DFT results

Within HSE06, an O monovacancy complexed with N at the O position (V<sub>O</sub>–N<sub>O</sub>) in ferroelectric orthorhombic HfO<sub>2</sub> (charge 0, spin 1/2, on the O site with 3 Hf at a mean 2.10 Å and the O site with 4 Hf at a mean 2.18 Å, about C1 symmetry, nucleus: Hf with 6 O at 2.10 to 2.21 Å, with the most spin) (remark: hardly checked against measurements for such a metal; the electron may be partly the host's own; the orbital term is left out, and may be large; the isotropic part lacks core polarization) is found to have a principal ¹⁷⁷Hf hyperfine value (smallest in size) of 223 MHz, a principal ¹⁷⁷Hf hyperfine value (middle in size) of 225 MHz and a principal ¹⁷⁷Hf hyperfine value (largest in size) of 269 MHz.